Calculated properties

[RPBE//rev-vdW-DF2] reaction SiN(CH3)2* → N(CH3)2* + Si* on Si-terminated tetragonal MoSi2(112) (remark: no saddle, as the path falls straight to the products; the top lies below the separated reactants or products): maximum energy along the proposed reaction path, relative to the adsorbed reactant = -0.09 eV
[RPBE//rev-vdW-DF2] SiH3 adsorbed on Co/Si-terminated CoSi(100) precovered with 20.5 Co per nm², 1.17 nm² cell (remark: the same calculation in rev-vdW-DF2 missed its lab check on clean surfaces; an adsorbed state may be short-lived): E_form using SiH₄ gas and H₂ gas as references = -1.47 eV, adsorption energy difference from the bare surface (positive if weaker) = -0.81 eV